First-principles data

1. 2H-aluminum nitride, aluminum-site gallium paired with a vacant nitrogen site, charge +2, spin 1/2, about Cs symmetry, nucleus: N with 4 Al at 1.84 to 1.92 Å, 3.71 Å from the atom with the most spin, mean of 2 alike: hybrid DFT (HSE06) smallest-magnitude principal value of the ¹⁴N hyperfine tensor 3.21 MHz, ¹⁴N principal hyperfine coupling constant (middle by magnitude) 3.27 MHz, largest-magnitude principal value of the ¹⁴N hyperfine tensor 7.97 MHz, core polarisation term of the ¹⁴N isotropic HFCC -1.40 MHz
2. formation of N(CH3)2* and NH2* from (CH3)2NNH2* on ruthenium (0001) precovered with PF3 at an areal density of 2.9 × 10¹⁴ cm⁻², 1.02 nm² cell: harmonic transition-state theory on r²SCAN+rVV10//rev-vdW-DF2 (remark: the same calculation in rev-vdW-DF2 missed its lab check on clean surfaces' barriers; any barrier to entering the layer is left out; may be too fast, as any rise to the separated fragments isn't counted) log10 of the unblocked reaction probability per gas-surface encounter at 300 °C (no blocking by the layer) 0.0